r2SCAN run on (011)-oriented Mo2 O8 Sn1 surface (P2/c) finished: γ_surf = 0.35 J m⁻²
r2SCAN run on (10-10)-oriented ε-tantalum mononitride surface (P-62m) finished: γ_surf = 3.28 J m⁻²
r2SCAN+rVV10 run on (100)-oriented Be2 S3 Zn1 surface (Fdd2) finished: γ_surf = 0.77 J m⁻²
r2SCAN run on (310)-oriented N4 Ti4 V1 surface (I4/m) finished: γ_surf = 1.74 J m⁻²
r2SCAN run on (011)-oriented Na2 Pd1 Se2 surface (Cmc21) (remark: may be polar) finished: γ_surf = 0.46 J m⁻²
r2SCAN run on CdZn2S3 (Imm2), (100) surface finished: γ_surf = 0.49 J m⁻²
r2SCAN run on (11-20)-oriented Ru1 Sc2 Zn3 surface (R-3m) finished: γ_surf = 1.63 J m⁻²
r2SCAN run on (112)-oriented Au1 Hf1 Pt1 surface (P4/nmm) finished: γ_surf = 1.84 J m⁻²